Calculated properties

Task: estimate the r²SCAN result for hexagonal La₃FeGa₅ in P-62m.
Answer: number of electrons in occupied 4s states per Ga atom 1.1, occupied Ga 4s band center relative to the Fermi level -6.06 eV, number of electrons in occupied 4p states per Ga atom 2.1 and occupied Ga 4p band center relative to the Fermi level -2.23 eV

Task: estimate the r²SCAN result for tetragonal AgPd₂F₆ in P4₂/mnm.
Answer: shortest Pd–F bond length 2.05 angstrom and shortest Ag–F bond length 2.26 angstrom

Q: What does r²SCAN+rVV10 give for tetragonal Ba₃GeS₅ in I4/mcm?
A: The average QTAIM charge of Ba is 1.50 e, the average QTAIM charge of Ge is 1.46 e and the average QTAIM charge of S is -1.19 e.

Task: estimate the r²SCAN result for MgPd7Si2 in I4/mmm.
Answer: cell volume per atom 15.2 Å^3/atom

Q: What does r²SCAN+rVV10 shifted to the HSE06 gap give for Cs2SmYS4 in P2/m (remark: 4f levels left out)?
A: The direct absorption onset at α = 1 μm⁻¹ is 3.49 eV, the calculated onset energy in excess of the band gap Eg is 0.48 eV, the direct absorption onset at α = 10 μm⁻¹ is 3.69 eV, the linear absorption coefficient (direct transitions, 589 nm) is 0.00 per μm and the ideal solar cell efficiency η (thickness L = 0.5 μm, direct absorption) is 1.3 %.

Q: What does HSE06 give for hexagonal La₃BeCrS₇ in P6₃?
A: The calculated minimum vertical gap between the valence and conduction bands is 2.18 eV.

Task: estimate the r²SCAN result for tetragonal Cu₂PtGa in P4/mmm.
Answer: imaginary part of the dielectric constant due to interband transitions at 3 eV 12 and imaginary part of the dielectric constant due to interband transitions at 5 eV 6.9

Q: What does r²SCAN+rVV10 give for orthorhombic C₆H₄CrErNO₆ in P2₁2₁2₁?
A: The effective mass of holes in the a direction is 14 m0, the hole effective mass along [010] is 14 m0 and the hole effective mass along c is 16 m0.

Q: What does r²SCAN give for orthorhombic BaYSn₃ in Cmcm?
A: The maximum ρλ over the transport axes is 64.5 ×10⁻¹⁶ Ω m².

Task: estimate the r²SCAN+U shifted to the HSE06 gap result for monoclinic Mn₃O₂F₄ in C2.
Answer: index of refraction at 589 nm for light polarized 41° from the c-axis 1.06, refractive index nb at 589 nm 2.49 and n(589 nm) at 42° from the a axis 2.42

Q: What does r²SCAN+U give for LiNbO3-type manganese metastannate?
A: The modulus of rigidity is 81.4 GPa, the Young's modulus is 212 GPa, the Poisson's coefficient ν is 0.30, the D_calc is 6.23 g/cc, the bulk modulus (K) is 178 GPa and the elastic anisotropy index Aᵁ is 0.05.
Measurements on MnSnO3 (perovskite, Pnma) find a bulk modulus of 196 GPa (powder, isothermal, high-pressure phase, extrapolated to zero pressure, K' assumed 4, diamond anvil cell XRD).

Q: What does r²SCAN give for orthorhombic ScNi₄Ga in Cmmm?
A: The modulus of rigidity is 77.4 GPa, the Young's modulus is 201 GPa, the Poisson's coefficient ν is 0.30, the D_calc is 7.44 g/cc, the bulk modulus (K) is 168 GPa and the elastic anisotropy index Aᵁ is 0.28.

Q: What does r²SCAN+rVV10 shifted to the HSE06 gap give for monoclinic Ag₄SCl₂ in P2₁/m?
A: The long-wavelength limit of the optical refractive index n∞ is 2.40, the optical dielectric constant is 5.75, the refractive index n (λ = 589 nm) is 2.69, the long-wavelength Δn is 0.227, the 589 nm birefringence is 0.385 and the direct absorption onset at α = 1 μm⁻¹ is 2.08 eV.

Task: estimate the r²SCAN+U result for trigonal Na₃CrCl₆ in P-31c.
Answer: principal component of the electric field gradient at the chromium site -0.095 ×10²¹ V/m², ηQ(Cr) 0.00, Cr quadrupolar coupling constant CQ (absolute value) 0.343 MHz, highest zero-field quadrupole resonance frequency of the Cr nuclei 0.171 MHz, principal component of the electric field gradient at the chlorine site 11.4 ×10²¹ V/m² and ηQ(Cl) 0.16

Task: estimate the r²SCAN result for orthorhombic SrLa₃In₂ in Pmm2.
Answer: shortest La–In bond length 3.23 angstrom, shortest La–La bond length 3.29 angstrom and shortest Sr–Sr bond length 3.59 angstrom

Task: estimate the r²SCAN result for rhombohedral BaIn₂Sn₉ in R-3m.
Answer: abs. cross section per particle volume (small sphere in water, 400–700 nm) 8.5 μm²/μm³ and abs. cross section per particle volume (small sphere in water, 700–1350 nm) 2.5 μm²/μm³

Task: estimate the r²SCAN+rVV10 result for monoclinic KYSnSe₄ in P2₁.
Answer: average QTAIM charge of K 0.84 e, average QTAIM charge of Y 1.98 e, average QTAIM charge of Sn 1.23 e and average QTAIM charge of Se -1.01 e

Task: estimate the r²SCAN with spin–orbit coupling result for tetragonal VCuSb in P4/nmm.
Answer: local orbital moment on V for spin quantisation along the c axis -0.023 Bohr magnetons and orbital magnetic moment of vanadium with spins along the a axis -0.016 Bohr magnetons

Q: What does r²SCAN give for tetragonal Mn₂Fe₃Zn in P4/mmm?
A: The imaginary part of the dielectric constant due to interband transitions at 0.5 eV is 90, the imaginary part of the dielectric constant due to interband transitions at 0.75 eV is 54, the imaginary part of the dielectric constant due to interband transitions at 1 eV is 53, the imaginary part of the dielectric constant due to interband transitions at 1.25 eV is 41, the imaginary part of the dielectric constant due to interband transitions at 1.5 eV is 32 and the imaginary part of the dielectric constant due to interband transitions at 2 eV is 23.

Task: estimate the r²SCAN result for Y2CoPt3Ga4 in P-4m2.
Answer: DOS at EF 0.58 per eV per atom

Q: What does r²SCAN+rVV10 give for monoclinic C₆H₄CdNO₅P in P2₁/c?
A: The electron effective mass along the c axis is 4.6 m0, the effective electron mass in the b direction is 5.0 m0 and the electron effective mass perpendicular to the bc plane is 39 m0.

Task: estimate the r²SCAN result for tetragonal Ta₂Nb₅Pt in I4/mmm.
Answer: electronic density of states N(EF) with SO coupling 0.68 per eV per atom and cohesive energy with SOC 6.72 eV/atom

Task: estimate the r²SCAN result for tetragonal CaY₂F₈ in P4/mmm.
Answer: energy separation between the two highest valence bands 0.17 eV

Task: estimate the r²SCAN+rVV10 result for rhombohedral LuGaSe₂ in R-3m.
Answer: energy above the convex hull 134 meV atom⁻¹, cohesive energy 4.60 eV/atom and D_calc 6.69 g/cc